## (101̄0) PdNi surface [R3̄m], slab thickness = 6.1 Å
CHGNet 0.3.0 (machine-learned potential) results
surface energy per unit area: 1.23 J m⁻²

## PtIrSi2 [Pmn21], (100) surface, 7.1 Å film
revPBE results
remark: doubtful: it includes the strain energy of another functional's geometry
surface energy per unit area: 1.98 J m⁻²

## Pb3S2Se [P-3m1], (11-20) surface, 6.3 Å film
PW91 results
remark: doubtful: it includes the strain energy of another functional's geometry
surface energy per unit area: 0.51 J m⁻²

## CoSn2 [I4/mcm], (101) surface, 6.1 Å film
DFT-PBEsol results
surface energy per unit area: 0.95 J m⁻²

## NiAl₃ (nickel trialuminide) [C2/m], (010) surface plane, slab thickness = 8.3 Å
EAM (force field) results
surface energy per unit area: 1.36 J m⁻²

## (110) Cd₃SeS₂ surface [Cmc2₁], slab thickness = 18.8 Å
DFT-r2SCAN results
surface energy per unit area: 0.38 J m⁻²

## (112̄0) TiMoC₂ surface [R3̄m], slab thickness = 7.6 Å
WC results
remark: doubtful: it includes the strain energy of another functional's geometry
surface energy per unit area: 3.38 J m⁻²

## (0001) α-quartz silica surface [P3₂21], slab thickness = 5.5 Å
PW91 results
remark: doubtful: it includes the strain energy of another functional's geometry
surface energy per unit area: 2.32 J m⁻²
lab value: SiO2 (quartz, P3121): mean surface energy = 0.78 J/m² (powder)

## (112̄0) ordered AlP₀.₇₅As₀.₂₅ surface [R3m], slab thickness = 5.9 Å
MACE-MPA-0 (machine-learned potential) results
surface energy per unit area: 0.78 J m⁻²

## CdSnP₂ (cadmium tin phosphide) [P3m1], (112̄0) surface plane, slab thickness = 4.1 Å
DFT-PBEsol results
surface energy per unit area: 0.44 J m⁻²

## (010) W₂MoGe₂Si₄ surface [C2/m], slab thickness = 6.9 Å
PET-OMat-S (machine-learned potential) results
surface energy per unit area: 1.83 J m⁻²

## (110) CuGaAl surface [F4̄3m], slab thickness = 10.1 Å
PBE+D4 results
remark: doubtful: it includes the strain energy of another functional's geometry
surface energy per unit area: 1.46 J m⁻²

## (010) PdAuSn₈ surface [C222], slab thickness = 17.7 Å
DFT-PBE results
surface energy per unit area: 0.33 J m⁻²

## TlAlSSe [R3m], (11-20) surface, 7.3 Å film
DFT-PBE results
remark: doubtful: it includes the strain energy of another functional's geometry
surface energy per unit area: -0.07 J m⁻²

## SrAlSnH [P3m1], (11-20) surface, 4.5 Å film
DFT-PBEsol results
surface energy per unit area: 0.82 J m⁻²

## SnP [I4mm], (100) surface, 5.8 Å film
PW91 results
remark: doubtful: it includes the strain energy of another functional's geometry
surface energy per unit area: 0.67 J m⁻²

## (112̄0) ordered Ga₀.₇₅Al₀.₂₅As surface [R3m], slab thickness = 8.0 Å
DFT-r2SCAN results
remark: doubtful: it includes the strain energy of another functional's geometry
surface energy per unit area: 0.75 J m⁻²

## Ga3PSb2 [Imm2], (100) surface, 6.2 Å film
DFT-r2SCAN results
surface energy per unit area: 0.64 J m⁻²

## anatase TiO2 [I41/amd], (110) surface, 5.3 Å film
DFT-PBEsol results
surface energy per unit area: 1.07 J m⁻²
lab value: TiO2 (anatase, I41/amd): mean surface energy = 0.7 J/m²

## (110) rock-salt lithium chloride surface [Fm3̄m], slab thickness = 9.1 Å
RPBE results
remark: doubtful: it includes the strain energy of another functional's geometry
surface energy per unit area: 0.29 J m⁻²

## (111) Ca₂OsH₆ surface [Fm3̄m], slab thickness = 8.3 Å
DFT-PBE results
remark: doubtful: it includes the strain energy of another functional's geometry
surface energy per unit area: 0.50 J m⁻²

## (100) Ge₂Si₅C surface [I4̄], slab thickness = 7.9 Å
PET-OMat-S (machine-learned potential) results
surface energy per unit area: 1.34 J m⁻²

## (010) TiMo₂ surface [P2₁/m], slab thickness = 11.0 Å
DFT-PBEsol results
surface energy per unit area: 2.72 J m⁻²

## (110) Ta₂NbC₂Si surface [I4mm], slab thickness = 6.6 Å
DFT-PBE results
surface energy per unit area: 1.75 J m⁻²

## (001) FeB-type zirconium monogermanide surface, slab thickness = 10.8 Å
DFT (LDA) results
surface energy per unit area: 1.67 J m⁻²

## In4AlSb5 [Imm2], (100) surface, 6.9 Å film
PET-MAD-S 1.6+D3(BJ) (machine-learned potential) results
surface energy per unit area: 0.62 J m⁻²

## (112̄0) AuCu₃ surface [R3̄m], slab thickness = 5.4 Å
PET-OMat-S (machine-learned potential) results
surface energy per unit area: 1.24 J m⁻²

## (112̄0) InBP₂ surface [R3m], slab thickness = 5.4 Å
DFT-PBE results
remark: doubtful: it includes the strain energy of another functional's geometry
surface energy per unit area: 0.14 J m⁻²

## zinc-blende BP [F-43m], (110) surface, 8.0 Å film
revPBE results
remark: doubtful: it includes the strain energy of another functional's geometry
surface energy per unit area: 1.84 J m⁻²

## (100) Cu₃In₂AlO₆ surface [C2/m], slab thickness = 5.1 Å
MACE-MPA-0+D3(BJ) (machine-learned potential) results
surface energy per unit area: 1.61 J m⁻²

## InGaAl2S6 [Cm], (010) surface, 7.4 Å film
DFT-PBEsol results
surface energy per unit area: 0.55 J m⁻²

## GaSb [I-4m2], (100) surface, 16.6 Å film
PET-OMat-S (machine-learned potential) results
surface energy per unit area: 0.23 J m⁻²